DFT results

beta-germanium nitride, -0.8% [0001] uniaxial strain by HSE06@PBE => calculated band gap E_g 3.28 eV